| Crystal | Symmetry | Functional | Volume per atom [Å^3/atom] |
|---|---|---|---|
| Ni₂Y₃Si₂ | Immm | DFT-PBEsol | 19.5 |